Simulation summary

formula & case & functional & remark & result \\
\hline
Ti substituting for Cu at the Σ5 (210)[001] symmetric tilt grain boundary in fcc Cu & one Ti atom per 0.14 nm² of boundary, pulled along its normal at 0 K with the lateral lattice held, 30-site bicrystal 3.6 Å across at its narrowest with boundaries 12 Å apart, strain counted from the clean bicrystal's length, tension positive & r2SCAN & - & normal stress at 18% strain 18.2 GPa; normal stress at 19.5% strain 18.6 GPa; normal stress at 20.25% strain 18.6 GPa \\
IrAl (CsCl-type), defect-free bulk & pulled normal to (112) at 0 K with the lateral lattice held and no shear, in its smallest cell, which allows no slip, tension positive & PBEsol & - & normal stress at 0% strain 0.0 GPa; normal stress at 3% strain 10.6 GPa; normal stress at 6% strain 18.1 GPa; normal stress at 9% strain 23.9 GPa; normal stress at 12% strain 27.8 GPa; normal stress at 15% strain 30.4 GPa \\
substitutional Th at the Σ9 (221)[1-10] symmetric tilt grain boundary of fcc Ir & one Th atom per 0.45 nm² of boundary, pulled along its normal at 0 K with the lateral lattice held, 76-site bicrystal 5.4 Å across at its narrowest with boundaries 13 Å apart, strain counted from the clean bicrystal's length, tension positive & r2SCAN & a rearranged structure's, as it has already given way in part & normal stress at 9% strain 20.3 GPa; normal stress at 12% strain 19.3 GPa; normal stress at 15% strain 21.4 GPa; normal stress at 15.75% strain 21.0 GPa; normal stress at 16.5% strain 20.8 GPa \\
Hg substituting for Al at the Σ9 (221)[1-10] symmetric tilt grain boundary in fcc Al & one Hg atom per 0.48 nm² of boundary, pulled along its normal at 0 K with the lateral lattice held, 80-site bicrystal 5.6 Å across at its narrowest with boundaries 14 Å apart, strain counted from the clean bicrystal's length, tension positive & RPBE & - & normal stress at 0% strain -0.7 GPa; normal stress at 3% strain 2.0 GPa; normal stress at 6% strain 3.8 GPa; normal stress at 9% strain 5.1 GPa; normal stress at 12% strain 5.9 GPa; normal stress at 13.5% strain 6.1 GPa \\